Calculations on the initial uptake of bis(cyclopentadienyl)dimethylhafnium with no inhibitor on bare copper(111) versus amorphous SiO₂, OH coverage 4.1 nm⁻² (p_precursor = 10 Pa) with transition-state theory on rev-vdW-DF2//r2SCAN+rVV10 (no better than guessing on published processes) (remark: this method missed its lab check on sticking probabilities; first steps on ideal surfaces, not a film's selectivity; one patch of a glass that a learned potential made; the limits are for a further step that takes 1 s or no time; the slab has a lower form; this approach missed its lab check on selectivity; uptake on Cu(111) may be too high) yield a lower bound on the orders of magnitude by which uptake is faster on Cu(111) than on SiO₂ at 150 °C of -10.5, a lower bound on the orders of magnitude by which uptake is faster on Cu(111) than on SiO₂ at 250 °C of -9.3, a lower bound on the orders of magnitude by which uptake is faster on Cu(111) than on SiO₂ at 350 °C of -8.2, a maximum log10 ratio of uptake rates, Cu(111) over SiO₂, at 150 °C (upper bound) of -6.8 and a maximum log10 ratio of uptake rates, Cu(111) over SiO₂, at 250 °C (upper bound) of -6.6.